Simulation summary

Crystal	Symmetry	lab value	Functional	Result
monoclinic TiNa2O3	Cc, monoclinic	TiNa2O3 (phase not stated): density 3.19 g/cm³	DFT-r2SCAN	mass density 2.68 g/cm^3; energy relative to the most stable decomposition products 74 meV per atom; cohesive energy (E_coh) 5.15 eV per atom
orthorhombic VNiNaO4	Imma, orthorhombic	-	DFT-r2SCAN	mass density 4.37 g/cm^3; energy relative to the most stable decomposition products 24 meV per atom; cohesive energy (E_coh) 5.21 eV per atom
Bi2WO6	C2	Bi2WO6 (Pca21): density 9.5 g/cm³	DFT-r2SCAN	mass density 9.12 g/cm^3; energy relative to the most stable decomposition products 15 meV per atom; cohesive energy (E_coh) 5.12 eV per atom
tetragonal NdLi3OTeSe	P4/nmm, tetragonal	-	r²SCAN+rVV10	mass density 4.76 g/cm^3; energy relative to the most stable decomposition products 49 meV per atom
monoclinic Ti2Hf2N3	C2/m, monoclinic	-	DFT-r2SCAN	mass density 9.79 g/cm^3; energy relative to the most stable decomposition products 0 meV per atom; cohesive energy (E_coh) 6.98 eV per atom; density of states at the Fermi level 0.42 per eV per atom
NaCaPr6Ni16In16	C2/m	-	DFT-PBEsol	mass density 7.77 g/cm^3; energy relative to the most stable decomposition products 56 meV per atom; density of states at the Fermi level 0.64 per eV per atom
orthorhombic CrCoMgO4	Imma, orthorhombic	-	DFT-r2SCAN	mass density 4.78 g/cm^3; energy relative to the most stable decomposition products 14 meV per atom; cohesive energy (E_coh) 5.26 eV per atom
pseudocubic Si3P4	P-43m	-	LAK	mass density 2.56 g/cm^3; energy relative to the most stable decomposition products 49 meV per atom
Ir2B	P21/m	-	DFT-r2SCAN	mass density 17.70 g/cm^3; energy relative to the most stable decomposition products -1 meV per atom; cohesive energy (E_coh) 6.99 eV per atom; density of states at the Fermi level 0.43 per eV per atom
rhombohedral Re21Ti5Si3	R3m, rhombohedral	-	DFT-r2SCAN	mass density 16.35 g/cm^3; energy relative to the most stable decomposition products 31 meV per atom; cohesive energy (E_coh) 7.07 eV per atom; density of states at the Fermi level 0.50 per eV per atom
orthorhombic ZnNH2F	Pmm2, orthorhombic	-	r²SCAN+rVV10	mass density 3.66 g/cm^3; energy relative to the most stable decomposition products 29 meV per atom; cohesive energy (E_coh) 3.46 eV per atom
tetragonal Ga2Fe	P4/mmm, tetragonal	-	DFT-r2SCAN	mass density 6.94 g/cm^3; energy relative to the most stable decomposition products -28 meV per atom; cohesive energy (E_coh) 3.58 eV per atom; density of states at the Fermi level 0.12 per eV per atom
orthorhombic CoNi2Bi3O8	Pmc21, orthorhombic	-	r²SCAN+U	mass density 8.36 g/cm^3; energy relative to the most stable decomposition products 80 meV per atom
rhombohedral In2Ca5Te6	R-3m, rhombohedral	-	DFT-r2SCAN	mass density 4.58 g/cm^3; energy relative to the most stable decomposition products 38 meV per atom; cohesive energy (E_coh) 3.73 eV per atom
monoclinic Mg25Cs2H52	C2/m, monoclinic	-	r²SCAN+rVV10	mass density 1.78 g/cm^3; energy relative to the most stable decomposition products 17 meV per atom; cohesive energy (E_coh) 2.40 eV per atom
monoclinic Ga4Co2O9	C2/m, monoclinic	-	DFT-r2SCAN	mass density 6.01 g/cm^3; energy relative to the most stable decomposition products 40 meV per atom; cohesive energy (E_coh) 4.88 eV per atom